Computed values

crystal  space group  system  method  remark  result
CuC<sub>2</sub>NH<sub>2</sub>Br  P-1, No. 2  (010) biaxial strain, ε<sub>∥</sub> = +2.4%, ε<sub>⊥</sub> = 0  r2SCAN+D3(BJ)  -  nearest-neighbor distance averaged over all atoms 1.449 Å; minimum distance from H to its nearest neighbors 1.083 Å; longest H–neighbour distance in the first coordination sphere 1.083 Å
ordered In<sub>0.375</sub>Ga<sub>0.625</sub>N  P3m1, No. 156  -  DFT-r2SCAN  -  formation energy per atom -0.37 eV atom⁻¹
ordered Ba<sub>0.5</sub>Ca<sub>0.5</sub>Mg<sub>3</sub>La<sub>2</sub>  I4/mmm, No. 139  -  WC  -  average volume per atom 31.4 Å³/atom
CsNa2InCl6  R3  -  DFT-r2SCAN  doubtful  reciprocal of the direction-averaged inverse hole effective mass 4.234 m_0
SrAl<sub>2</sub>Te<sub>4</sub>  I422, No. 97  -  r2SCAN-L  -  calculated E<sub>g</sub>^dir 1.814 eV
ordered Hg<sub>0.25</sub>Cd<sub>0.75</sub>S<sub>0.5</sub>Te<sub>0.5</sub>  P3m1, No. 156  -  DFT-PBEsol  -  formation energy per atom -0.39 eV atom⁻¹
NaBaHgSb  F-43m, No. 216  -  r2SCAN+rVV10  -  conduction-band effective mass 0.20 m_0
ordered Mg<sub>0.5</sub>Hg<sub>0.5</sub>Se  Pmn2<sub>1</sub>, No. 31  -  DFT-PBEsol  -  average volume per atom 25.3 Å³/atom